DFT results

W occupying Cu sites at the (211) twin boundary of θ-CuAl2, A = 0.74 nm² per solute
functional: PBEsol
remark: not checked against measurements; may depend strongly on the coverage
Rice-Wang ΔW_sep per solute, most favorable free-surface site on either side of the fracture (< 0 embrittling): 0.10 eV

Sn at the Rh(111)/TiN(111) coincidence interface with Ti-terminated TiN, A = 1.00 nm² per solute, coincidence lattice of 16:13 surface meshes, azimuthal rotation 13.9°, TiN strained by -0.4% and -0.4%
functional: RPBE
remark: the same calculation in r2SCAN missed its lab check; an idealized interface, with no sites tried inside the TiN; the conductor would break within itself first
ΔW_sep per solute atom (Rice-Wang), solute on the TiN fracture surface, negative for embrittlement: -0.16 eV

NiAl (CsCl prototype), Σ3 (111)[1-10] symmetric tilt grain boundary, Ge on Al site, A = 0.57 nm² per solute
functional: PBEsol
remark: not checked against measurements; the fracture surfaces are metastable
Rice-Wang ΔW_sep per solute, most favorable free-surface site on either side of the fracture (< 0 embrittling): -0.83 eV

Cl in place of Si at the coincidence heterointerface of tetragonal MoSi2(110) and pure Ru(0001), solute coverage 1 atom per 1.24 nm², 7:19 coincidence cell, 4.2° rotation, Ru strained 1.6% and 1.3%
functional: r²SCAN
remark: this method missed its lab check; an idealized interface, with no sites tried inside the Ru; the conductor would break within itself first
solute-induced change in the work of separation per solute atom in the Rice-Wang model, solute on the Ru side after fracture (negative = embrittling): -3.56 eV
change in the Griffith work of interfacial separation due to the solute (solute on the Ru fracture surface): -0.46 J/m²